Computed values

PET-OMat-S (machine-learned potential) gives the (001) surface of VCoSi [Pnma] (10.1 Å film) a surface energy of 2.81 J/m2.
HSE06 gives the (010) surface of CuSnSbSe3 [P21/m] (8.0 Å film) (remark: doubtful: it includes the strain energy of another functional's geometry) a surface energy of 0.14 J/m2.
PET-OMAD-S (machine-learned potential) predicts that ZnAlSbTe (11-20) [R3m] (6.5 Å film) has a surface energy of 0.48 J/m2.
PET-OMAD-S (machine-learned potential) gives the (100) surface plane of BaMgBiH (barium magnesium bismuth hydride) [P4/nmm] (9.4 Å film) a surface energy of 0.58 J/m2.
r²SCAN+SOC gives intermetallic Ag<sub>2</sub>Cu<sub>3</sub>Al<sub>8</sub> (110) [Cmmm] (6.8 Å film) a surface energy of 1.15 J/m2.
r2SCAN gives intermetallic Rh<sub>5</sub>Pt<sub>3</sub> (110) [P4/mmm] (3.8 Å film) a surface energy of 2.41 J/m2.
PET-MAD-S 1.6 (machine-learned potential) predicts that Zr<sub>6</sub>SiSb<sub>2</sub> (10-10) [P-62m] (19.5 Å film) has a surface energy of 1.51 J/m2.
HSE06 predicts that the (110) surface of W2MoCo3 [Pmm2] (4.3 Å film) (remark: doubtful: it includes the strain energy of another functional's geometry) has a surface energy of 2.56 J/m2.
HSE06 gives the (11-20) surface of Y2SiSe [R-3m] (10.1 Å film) (remark: doubtful: it includes the strain energy of another functional's geometry) a surface energy of 1.36 J/m2.
WC gives the (100) surface of LaNiAgSi2 [P4/nmm] (6.3 Å film) (remark: doubtful: it includes the strain energy of another functional's geometry) a surface energy of 1.65 J/m2.
HSE06 predicts that intermetallic HfPd<sub>4</sub>In<sub>3</sub> (100) [I4/mmm] (4.6 Å film) (remark: doubtful: it includes the strain energy of another functional's geometry) has a surface energy of 1.08 J/m2.
r²SCAN-L gives intermetallic Sc<sub>3</sub>RhAl<sub>3</sub>Sn<sub>2</sub> (10-10) [P-62m] (18.0 Å film) (remark: doubtful: it includes the strain energy of another functional's geometry) a surface energy of 1.01 J/m2.
r2SCAN gives intermetallic TaCo<sub>4</sub>Al<sub>3</sub> (100) [I4/mmm] (4.1 Å film) a surface energy of 2.36 J/m2.
optB88-vdW gives the (110) surface plane of NbCrN (niobium chromium nitride) [P4/nmm] (10.6 Å film) (remark: doubtful: it includes the strain energy of another functional's geometry) a surface energy of 2.28 J/m2.
PBEsol predicts that the (100) surface of Y2Rh2Zn [C2/c] (4.8 Å film) has a surface energy of 1.38 J/m2.
MS-B86bl gives the (11-20) surface plane of SrPtSb (strontium platinum antimonide) [P-6m2] (11.3 Å film) (remark: doubtful: it includes the strain energy of another functional's geometry) a surface energy of 0.87 J/m2.